amorphous multicomponent oxide with In, Ga and Zn cations in a mole ratio of 4:1:1, Ga atom (bonded to 4 O; to 5 O without the defect; 3.94 Å from the defect) at an O vacancy (charge +2; the missing O was bonded to 3 In and 1 Ga; nearest metals Ga at 2.3 Å, In at 2.6 Å, In at 2.6 Å, In at 2.6 Å and Zn at 2.7 Å) by r²SCAN (remark: not checked against measurements; a learned potential made the glass; without the cell's charged background, about 0.2 eV higher per unit of positive charge; with the core hole its sign may differ) -> initial-state Ga 1s binding-energy shift (relative to its element's mean in the defect-free film) 0.24 eV, initial-state Ga 1s binding-energy shift (relative to the same atom without the defect) 0.12 eV
alpha-quartz SiO2, Sn–vacancy complex (Sn_Si–V_Si), net spin 0 μB at charge -2 and 1 μB at charge -3 by r²SCAN (remark: the same atoms are lower as another defect; a lower electronic state was found; it has rearranged away from the named sites; one charge is never the lowest (negative U); an unsure charge correction; such energies were too low in their lab check) -> vertical photoionization energy (electron release from charge -3) 4.70 eV, vertical emission energy if radiative (hole capture at charge -3) 1.91 eV